Task: estimate the LDA result for a bilayer of HfSSe (Se-Hf-S from the bottom) on HfSSe (S-Hf-Se from the bottom) midway between AbC AcB and AbC BaC stacking (stacking listed bottom to top, anions in uppercase) (remark: not checked against measurements).
Answer: total energy minus that of the AbC AcB-stacked structure 13.54 meV per unit cell and d<sub>int</sub> (distance between the layers' facing atomic planes) 3.068 angstrom

Task: estimate the optB86b-vdW result for a bilayer of ZrSSe (S-Zr-Se from the bottom) in AbC BaC stacking (sites lettered from the bottom, anions in capitals) (remark: not checked against measurements; sensitive to the choice of valence shells).
Answer: total energy minus that of the AbC AcB-stacked structure -3.58 meV per unit cell and d<sub>int</sub> (distance between the layers' facing atomic planes) 3.042 angstrom